DFT results

gas-phase reaction GaMe2(OiPr) + H2O → GaMe(OH)(OiPr) + CH4
functional: transition-state theory on ωB97M(2)//PBE0-D3(BJ)
remark: not checked against measurements; the barrier from the reactants' complex may be much higher
log10 of the pseudo-first-order rate coefficient (s⁻¹) at 200 °C under 100 Pa of the co-reactant: -5.5
log10 of the pseudo-first-order rate coefficient (s⁻¹) at 300 °C under 100 Pa of the co-reactant: -4.2
log10 of the pseudo-first-order rate coefficient (s⁻¹) at 400 °C under 100 Pa of the co-reactant: -3.2

gas-phase reaction Se(OEt)2 + H2O → Se(OH)(OEt) + EtOH
functional: transition-state theory on PBE0-D3(BJ)
remark: not checked against measurements; the barrier from the reactants' complex may be much higher
log10 of the pseudo-first-order rate coefficient (s⁻¹) at 200 °C under 100 Pa of the co-reactant: -10.5
log10 of the pseudo-first-order rate coefficient (s⁻¹) at 300 °C under 100 Pa of the co-reactant: -8.3
log10 of the pseudo-first-order rate coefficient (s⁻¹) at 400 °C under 100 Pa of the co-reactant: -6.7

gas-phase reaction VCp2 + HF → VCpF + CpH
functional: transition-state theory on CCSD(T)//PBE0-D3(BJ)
remark: not checked against measurements; the saddle lies below the separated products; the barrier from the reactants' complex may be much higher
log10 of the pseudo-first-order rate coefficient (s⁻¹) at 200 °C under 100 Pa of the co-reactant: -4.6
log10 of the pseudo-first-order rate coefficient (s⁻¹) at 300 °C under 100 Pa of the co-reactant: -3.0
log10 of the pseudo-first-order rate coefficient (s⁻¹) at 400 °C under 100 Pa of the co-reactant: -1.9

gas-phase reaction Ru(EtCp)(dmpd) + H2 → Ru(dmpd)H + EtCpH, dmpd: 2,4-dimethylpentadienyl
functional: transition-state theory on r2SCAN-D4//PBE0-D3(BJ)
remark: not checked against measurements; the saddle lies below the separated products; oxidative addition wasn't searched
log10 of the pseudo-first-order rate coefficient (s⁻¹) at 200 °C under 100 Pa of the co-reactant: -20.4
log10 of the pseudo-first-order rate coefficient (s⁻¹) at 300 °C under 100 Pa of the co-reactant: -15.0
log10 of the pseudo-first-order rate coefficient (s⁻¹) at 400 °C under 100 Pa of the co-reactant: -11.2